We ran r2SCAN+rVV10 on the point defect B_i in Hf2Te3 (R-3, no. 148) and found that its binding energy Eb of one inserted B atom is -1.58 eV, its change in cell volume induced by one extra boron atom is 13.8 Å3 and its net spin moment change of the simulation cell after inserting one boron atom is 0.00 μB.

We ran r²SCAN on interstitial B in Cu7Ag (Pmmm) and found that its binding energy Eb of one inserted B atom is -1.48 eV, its change in cell volume induced by one extra boron atom is 9.7 Å3 and its net spin moment change of the simulation cell after inserting one boron atom is 0.00 μB.

When the point defect B_i in HoY3Fe4Ge8O28 (P1, no. 1) is calculated with r2SCAN+U (remark: with the framework broken), the binding energy Eb of one inserted B atom is 1.70 eV.

When the point defect B_i in NiPt3Si4 (P2_1/m, no. 11) is calculated with r²SCAN, the binding energy Eb of one inserted B atom is -2.00 eV, the change in cell volume induced by one extra boron atom is 10.1 Å3 and the net spin moment change of the simulation cell after inserting one boron atom is 0.00 μB.